First-principles data

Q: What does optB88-vdW give for anatase HfO2?
A: The ΔE (vs. Pca21 phase) is 44.26 meV per atom.

Task: estimate the SevenNet-0 (machine-learned potential) result for rutile-type ZrO2.
Answer: ΔE (vs. Pca21 phase) 19.61 meV per atom

Task: estimate the LDA result for ZrSe2 (P63/mmc, hexagonal).
Answer: ΔE (vs. Pca21 phase) 56.98 meV per atom